{"compound": "Na3ErSc2Se6", "space_group": "C2/m", "method": "r²SCAN", "energy separation between the two highest valence bands [eV]": 0.00}
{"compound": "C14H10CdN12S2", "space_group": "C2/c", "method": "r2SCAN+rVV10", "energy separation between the two highest valence bands [eV]": 0.00}
{"compound": "C12H22N4O10", "space_group": "P-1", "method": "r2SCAN+rVV10", "energy separation between the two highest valence bands [eV]": 0.15}
{"compound": "Al3O3N", "space_group": "R-3m", "method": "r²SCAN", "energy separation between the two highest valence bands [eV]": 0.00}
{"compound": "2H-GeSi", "method": "r²SCAN", "energy separation between the two highest valence bands [eV]": 0.00}
{"compound": "C14H10N2", "space_group": "P2_1/c", "method": "r2SCAN+rVV10", "energy separation between the two highest valence bands [eV]": 0.00}
{"compound": "potassium lead tribromide", "space_group": "R3c", "method": "r2SCAN+rVV10", "energy separation between the two highest valence bands [eV]": 0.96}
{"compound": "Ba5In2Sb6", "space_group": "Pbam", "method": "r2SCAN+rVV10", "energy separation between the two highest valence bands [eV]": 0.00}
{"compound": "Rb2ZrMo3O12", "space_group": "C2/c", "method": "r²SCAN", "energy separation between the two highest valence bands [eV]": 0.00}
{"compound": "C20H16Br2", "space_group": "P-1", "method": "r2SCAN+rVV10", "energy separation between the two highest valence bands [eV]": 0.20}
{"compound": "CuCoSnS4", "space_group": "Imma", "method": "r²SCAN", "energy separation between the two highest valence bands [eV]": 0.00}
{"compound": "orthorhombic silver tantalate", "space_group": "Cmcm", "method": "r²SCAN", "energy separation between the two highest valence bands [eV]": 0.00}